formula	symmetry	case	theory	remark	result
interstitial O in a non-crystalline In-Ga-Zn mixed oxide (In:Ga:Zn = 1:3:2 by moles of metal)	-	at a site where it rests at charge 0 as a peroxide ion, with O bonded to Ga at 1.96 Å, Zn at 2.13 Å, and O bonded to Ga at 1.94 Å, Ga at 2.19 Å	HSE06 (relaxed in HSE06)	a learned potential made the glass; not checked against measurements, and a related check on crystals missed; one site in one model	effective U parameter (correlation energy) -0.89 eV
gaseous GaMe(NHtBu)	-	name: (tert-butylamido)(methyl)gallium	ωB97M-V//ωB97X-D3(BJ)	-	RMS radius of the orbital vacated by vertical ionization 1.8 Å
perovskite SrTiO3 with 1 Zn for Ti and 2 La for Sr in 4 formula units	-	lowest arrangement found, stress-free, space group P1, pseudocubic axes a ≤ b ≤ c	DFT-LDA	the same calculation in PBEsol on the r2SCAN+rVV10 structure missed its lab check	clamped-ion permittivity ε_∞,a 5.90; ε^∞_bb 5.81; optical-frequency dielectric constant for E ∥ c 5.75
amorphous InGaZnO4 with 6.9 OH per nm²	-	reaction O-H* + Ru(tmm)(CO)3 → O-Ru(CO)3(tmm·H)* (Ru(tmm)(CO)3 = tricarbonyl(trimethylenemethane)ruthenium), 1.16 nm² cell	r²SCAN+rVV10	one patch of a glass that a learned potential made; the slab has a lower form	length of the new H-C bond in the product 1.09 Å; length of the new Ru-O bond in the product 2.10 Å
gas-phase ligand-exchange reaction WF6 + SiH(CH3)3 → WHF5 + SiF(CH3)3	-	-	ωB97X-D3(BJ)	-	W-H bond length in the first product (bond formed by the reaction) 1.71 Å; MBO of the newly formed W–H bond in product 1 0.95; Hirshfeld charge of W in the first product 0.91 e; new Si–F bond length in the second product 1.62 Å; second-product Mayer bond order for the newly created Si–F bond 1.07; Hirshfeld charge on Si in the second product 0.45 e
gaseous MoO2FCl	-	name: chlorofluorodioxomolybdenum	ωB97M-V//ωB97X-D3(BJ)	-	O 2p character of the orbital vacated on vertical ionization 96 %; RMS radius of the orbital vacated by vertical ionization 1.6 Å
Co(0001) (clean surface)	-	surface Co atom (bonded to 9 Co, and to 2 C of the adsorbate; 0.1 Å above the adsorbate-free surface's top heavy atom) beside intact adsorbed hexafluorobutadiene, coverage 1.19 per nm²	r²SCAN on r²SCAN+rVV10 geometries	-	ground-state QTAIM charge of Co 0.02 e; q_Bader(Co) with the core hole (hole charge included) -0.04 e; ground-state spin moment localized on Co 1.12 μ_B; site-resolved Co spin moment after core-hole creation 0.19 μ_B
bare W(110) slab	-	reaction Ru(EtCp)2 → Ru(EtCp)* + EtCp* (Ru(EtCp)2 = bis(ethylcyclopentadienyl)ruthenium) at a full inhibitor layer of bis(dimethylamino)dimethylsilane (bound by SiMe2(NMe2)2 → SiC4H12N* + C2H6N*; 1.3 per nm²), 1.48 nm² cell	r²SCAN+rVV10	not checked against measurements; the inhibitors move aside, over an unknown barrier	reaction energy with the products still adsorbed, referenced to the separated reactants 0.25 eV
otherwise H-covered Ge(001)-2×1	-	reaction SiH3* → SiH* + H2(g) (elimination from an adsorbed fragment; the group's H leaves with one of its own H atoms) at the two atoms of one dimer (Ge-SiH3 and Ge-H), 2.56 nm² cell	HSE06-D3(BJ)//r²SCAN+rVV10	not checked against measurements	reaction energy including product desorption 2.02 eV; pre-desorption reaction energy (to adsorbed products) 1.95 eV; E_des (product) 0.07 eV
polar orthorhombic (Pca21) ZrO2 with Mg on 3.12% of the cation sites and Nb on 6.25% of the cation sites	-	stress-free, one quasi-random Zr29Nb2MgO64 cell	DFT-LDA	-	mean static relative permittivity at constant strain 25.3; ε_aa(0) at fixed strain, a being the long axis 21.9; low-frequency dielectric constant along [010], clamped cell 27.7; static relative permittivity ε_r along the polar c-axis at constant strain 26.2
polar orthorhombic (Pca21) ZrO2 with Ge on 6.25% of the cation sites, with the dopants filling adjacent cation planes in turn, normal to the polar phase's b axis	-	stress-free, Zr30Ge2O64 cell, uniform polarization reversal with oxygen crossing the cation planes, through Pbcm	r²SCAN+rVV10	-	volume per cation at the transition state 32.79 Å³; calculated energy gap (at the transition state) 3.6 eV
Si	-	Au(Si)–F(i), charge +1, spin 1/2, about Cs symmetry, nucleus: Au with 6 Si at 2.44 to 2.91 Å and 1 F at 2.57 Å, part of the defect, 2.46 Å from the atom with the most spin	DD-PBE0 on HSE06 geometries	transition-metal guests' couplings missed their lab check	¹⁹⁷Au Fermi contact term a_iso -52.5 MHz; dipolar part T of the ¹⁹⁷Au hyperfine coupling (A∥ = a_iso + 2T) 13.3 MHz
clean TiN (100) facet	-	reaction Ru(EtCp)2 → C14H17Ru* + H* (by C-H scission, on the surface's metal atoms; Ru(EtCp)2 = bis(ethylcyclopentadienyl)ruthenium) at a full inhibitor layer of 3-hexyne (bound by hexyne → C6H9* + ½ H2; 2.8 per nm²), less one molecule per cell,, 1.78 nm² cell, gas at 10 Pa	transition-state theory on r²SCAN+rVV10	not checked against measurements; assumes that the H is carried off; its electronic state is in doubt; with estimated vibrations	lg(r_net / s⁻¹) per site, competing pathways excluded, T = 150 °C -9.1; lg(r_net / s⁻¹) per site, competing pathways excluded, T = 250 °C -7.5; lg(r_net / s⁻¹) per site, competing pathways excluded, T = 350 °C -6.4
α-cristobalite SiO2(101) with 4.9 single silanols per nm²	-	Hf atom (in C10H12HfLaO3; bonded to 3 O, and to 2 O of the surface) of the adsorbed product of the step Hf-O-H* + LaCp3 → Hf-O-La(C5H5)2* + CpH (earlier: HfCl4 binds at O-H and loses Cl as HCl, then H2O replaces the grafted group's Cl with OH, releasing HCl (three times)), coverage 0.61 per nm²	HSE06 ΔSCF on r²SCAN+rVV10 geometries	its lab check passed, but had no case like this; its calibration, in a metal, may not carry over; the product may have lower forms; less sure, as electrons probably drifted into a level that the hole pulls down; less sure for a transition metal in a compound	Hf 4f7/2 binding energy (referenced to the vacuum level of the adsorbate-free surface, calibrated to one measured line) 22.48 eV
Si-terminated TaSi2(10-12) surface with one Si atom at 1.9 Å depth replaced by B	-	B relaxes off the site	rev-vdW-DF2	-	B height above the topmost atoms of the clean surface -1.04 Å; off-centre displacement of the boron atom 0.87 Å; closest boron–silicon contact distance 2.05 Å; closest boron–tantalum contact distance 2.33 Å; Bader charge of the boron atom -1.21 e; maximum host-atom displacement 0.09 Å
m-HfO2	-	point defect Ag(Hf), net spin 1 μB at charge +2 and 0 μB at charge +1, in a metastable form at charge +1	DD-r²SCAN	-	mass-weighted displacement ΔQ between charge states +2 and +1 3.13 amu^½ Å; ΔR_max between charge states +2 and +1 0.13 Å
Hf(OH)3-NHHf(OH)3 + H3O⁺ acid hydrolysis reaction (aq, Hf–N cleavage, cluster model of oxidized Hf nitride surface)	-	3 further explicit waters, etchant at 1 mol/L, hydrolysis	ωB97M-V/SMD//B3LYP-D4	this method missed its lab check; no saddle was found, so a constrained structure stands in for it; includes the metal's uptake of water; the metal may hold too few waters; forms with a further bridge, which can be much lower, were left out	Gibbs energy of activation Δ‡G from separated reactants (hafnium–nitrogen bond cleavage, T = 25 °C) -117.4 kJ mol⁻¹
a-InGaZnO (In:Ga:Zn = 3:1:1)	-	O atom (bonded to 1 In, 2 Ga and 1 Zn at 1.92 to 2.28 Å), defect-free, quenched sample 2	LAK on r²SCAN geometries	such values missed their lab check; a learned potential made the glass	NQCC C_Q for ¹⁷O -2.22 MHz
gas-phase dissociative ionization e⁻ + NiCp(OH) → Ni(OH)⁺ + Cp + 2 e⁻	-	-	ωB97M-V//ωB97X-D3(BJ)	not checked against measurements	thermodynamic threshold (T = 0 K) 11.78 eV
bare Mo(110) slab	-	tricarbonyl(cycloheptatriene)molybdenum adsorbed on a full inhibitor layer of bis(dimethylamino)dimethylsilane (bound by SiMe2(NMe2)2 → SiC6H17N2* + ½ H2; 2.0 per nm²), 1.54 nm² cell	transition-state theory on rev-vdW-DF2//r²SCAN+rVV10	not checked against measurements; it binds more strongly between the inhibitors; with estimated vibrations	log10 of the first-order rate constant for molecular desorption in s⁻¹ at 150 °C 12.2
amorphous Si3N4 with F and NH surface densities of 4.3 and 4.3 nm⁻², respectively	-	reaction N-H* + MoCl5 → N-MoCl4* + HCl, 1.16 nm² cell, gas at 10 Pa	transition-state theory on r²SCAN+rVV10	this method missed its lab check on sticking probabilities; its edge-sharing tetrahedra may be unusually reactive; one patch of a glass that a learned potential made; the slab has a lower form	Arrhenius E_a of the reaction from the adsorbed state at 250 °C 0.78 eV; log10 of the prefactor of the reaction from the adsorbed state in s⁻¹ at 250 °C 13.0; log k (base 10, k in s⁻¹) for the surface reaction from the adsorbed state at 250 °C 5.5; log10 of the reverse rate constant in s⁻¹ at 250 °C 4.5; log10 of the reaction probability at 250 °C -3.7
Mg-doped polar orthorhombic ZrO2 (Pca2₁) with Mg on 3.12% of cation sites and charge-compensating vacancies on 1.56% of O sites	-	(111) film at -3% biaxial strain, one quasi-random Zr31MgO63 cell, uniform polarization reversal with oxygen crossing the cation planes, through Pbcm	HSE06 on r²SCAN+rVV10 geometries	-	calculated energy gap (at the transition state) 5.0 eV
tetragonal (P42/nmc) HfO2 with Be on 6.25% of the cation sites and compensating vacancies on 3.12% of the O sites	-	stress-free, one quasi-random Hf30Be2O62 cell	HSE06 on r²SCAN+rVV10 geometries	the same calculation in r2SCAN+rVV10 missed its lab check; the tetragonal cell is distorted, and is tetragonal only on average	ΔE vs. Pca2_1 -15.6 meV per formula unit
zinc-blende SiGe	F-43m	P on Ge's site next to a vacancy of Si, an ordered alloy, in its lowest form at each charge	r²SCAN	the spin is unsure; not checked against measurements	relaxation volume at charge -1, Fermi level at the top of the valence band -17.1 Å³; relaxation volume at charge -1, Fermi level at the bottom of the conduction band -14.3 Å³; formation energy shift per percent of tensile biaxial (001) strain, q = -1, at E_F = E_V 117 meV/%; strain derivative of the defect formation energy for uniaxial stress along [110] (tensile strain positive), charge state -1, E_F at the VBM, minimum over defect orientations 16 meV/%; max. dE_f/dε over orientations (uniaxial stress ∥ [110], tensile ε > 0, q = -1, E_F = E_VBM) 97 meV/%